Formula, Case, Method, Remark, Isotropic hyperfine parameter a(⁶⁹Ga) [MHz], "b(⁶⁹Ga) (axial hf term, A∥ = a + 2b) [MHz]"
α-gallium nitride, "N–Mn defect pair (N_{i}–Mn_{Ga}), charge -1, spin 2, about Cs symmetry, nucleus: Ga with 4 N at 1.85 to 1.94 Å, 3.36 Å from the atom with the most spin, mean of 2 alike", r2SCAN on HSE06 geometries, the isotropic part lacks core polarization; in a test radical the isotropic part was over 25% off the all-electron value, 18.8, 1.04